formula & system & functional & remark & result \\
\hline
non-crystalline Al₂O₃ with 7.2 surface OH groups per square nanometer & reaction O-H* + MoF6 → O-MoF5* + HF at a full inhibitor layer of butylphosphonic acid (bound by BuPO3H2 + OH* → PC4H10O3* + H2O; 5.4 per nm²), less one molecule per cell,, supercell area of 1.11 nm² & optB88-vdW//r²SCAN+rVV10 & not checked against measurements; one patch of a glass that a learned potential made; the reference layer relaxed to a lower form; the slab has a lower form & ΔE_TS = E_TS(with inhibitor) − E_TS(without inhibitor), best site on each surface 0.78 eV \\
non-crystalline HfO₂ with 6.7 surface OH groups per square nanometer & reaction HfCl4 → HfCl3* + Cl* at a full inhibitor layer of 1,2-ethanedithiol (bound by ethanedithiol + OH* → C2H5S2* + H2O; 3.3 per nm²), less one molecule per cell,, supercell area of 1.19 nm² & HSE06-D3(BJ)//r²SCAN+rVV10 & not checked against measurements; one patch of a glass that a learned potential made; the inhibitors move aside, over an unknown barrier & ΔE, separated reactants → adsorbed products -1.74 eV \\